Simulation summary

| formula | space group | theory | result |
|---|---|---|---|
| BaCsI₈Mn₂ | #147 | r2SCAN+U+rVV10 | manganese site moment 4.42 Bohr magnetons |
| Cl₈CoFe₂Tl | #2 | r2SCAN+U+rVV10 | cobalt site moment -2.63 Bohr magnetons; iron site moment 3.69 Bohr magnetons |
| GeScSr | #129 | DFT (r2SCAN) | strontium site moment 0.08 Bohr magnetons; scandium site moment 0.47 Bohr magnetons; germanium site moment -0.05 Bohr magnetons |
| KO₈W₂Yb | #15 | DFT (r2SCAN) | ytterbium site moment 0.96 Bohr magnetons |
| Ce₃K₃NpS₈ | #166 | r2SCAN+rVV10 | cerium site moment 0.97 Bohr magnetons; neptunium site moment 3.00 Bohr magnetons |
| IrMnNbRu | #216 | DFT (r2SCAN) | manganese site moment 3.97 Bohr magnetons; ruthenium site moment 0.51 Bohr magnetons; iridium site moment 0.35 Bohr magnetons |
| Sc3InCN | P-3m1 | DFT (r2SCAN) | carbon site moment 0.13 Bohr magnetons |
| Mn₃Rh₄Sc | #229 | DFT (r2SCAN) | scandium site moment -0.18 Bohr magnetons; manganese site moment 3.82 Bohr magnetons; rhodium site moment 0.47 Bohr magnetons |
| Ir₃RhSb₄Sr₂ | #115 | DFT (r2SCAN) | rhodium site moment 0.34 Bohr magnetons |
| FeNi₂O₆Pa | #146 | r2SCAN+U | iron site moment 3.99 Bohr magnetons; protactinium site moment 0.06 Bohr magnetons |
| AlAuTi₂ | #123 | DFT (r2SCAN) | titanium site moment 0.81 Bohr magnetons; gold site moment 0.05 Bohr magnetons |
| HLiO₈P₂V | #4 | r2SCAN+U | vanadium site moment 0.79 Bohr magnetons |
| Ac₃PaRb₃Se₈ | #166 | r2SCAN+rVV10 | protactinium site moment 0.98 Bohr magnetons |
| Ni₇V | #225 | DFT (r2SCAN) | vanadium site moment -0.57 Bohr magnetons |
| C₂Li₂NiO₆ | #14 | r2SCAN+U | nickel site moment 1.69 Bohr magnetons |
| Ba₃O₉Rh₂Zr | #194 | DFT (r2SCAN) | rhodium site moment 0.55 Bohr magnetons |
| Cl₆LiNbRb | #163 | r2SCAN+rVV10 | niobium site moment 0.65 Bohr magnetons |
| Li₃Mn₂PuS₆ | #12 | DFT (r2SCAN) | manganese site moment 4.04 Bohr magnetons; plutonium site moment 4.21 Bohr magnetons |
| CuMg₃₀NiO₃₂ | #123 | r2SCAN+U | copper site moment 0.72 Bohr magnetons; nickel site moment 1.67 Bohr magnetons |
| Ce₂K₅NaO₂₄S₆ | #12 | r2SCAN+U | cerium site moment 0.96 Bohr magnetons |
| Ca₅FeMn₇O₂₄Sr₃ | #8 | r2SCAN+U | iron site moment 3.41 Bohr magnetons |
| CaNi₄Sr | #216 | DFT (r2SCAN) | nickel site moment 0.21 Bohr magnetons |
| Cu₂Li₂NpTe₄ | #12 | r2SCAN+rVV10 | copper site moment -0.04 Bohr magnetons; neptunium site moment 3.56 Bohr magnetons |
| RbNa2CeBr6 | R3 | r2SCAN+U | cerium site moment 1.01 Bohr magnetons |
| Au₆MnZn₁₂ | #148 | DFT (r2SCAN) | manganese site moment 3.87 Bohr magnetons |
| Mn₂Pt₅Zn | #55 | DFT (r2SCAN) | manganese site moment 4.05 Bohr magnetons; zinc site moment -0.04 Bohr magnetons |
| L21 Co₂HfSi | - | DFT (r2SCAN) | cobalt site moment 1.18 Bohr magnetons; hafnium site moment -0.11 Bohr magnetons; silicon site moment 0.03 Bohr magnetons |
| BaCa₂MgNi | #123 | DFT (r2SCAN) | barium site moment 0.18 Bohr magnetons; nickel site moment 0.23 Bohr magnetons |
| Fe₃Hf₂Mn | #166 | DFT (r2SCAN) | hafnium site moment -0.64 Bohr magnetons; manganese site moment 2.73 Bohr magnetons; iron site moment 2.37 Bohr magnetons |
| Ba₄FeO₁₀Ti₂ | #64 | r2SCAN+U | iron site moment 1.84 Bohr magnetons |
| H₇Mg₃V | #194 | DFT (r2SCAN) | vanadium site moment 1.13 Bohr magnetons |
| RbLiPa2Te5 | I4/mcm | r2SCAN+rVV10 | protactinium site moment 0.96 Bohr magnetons |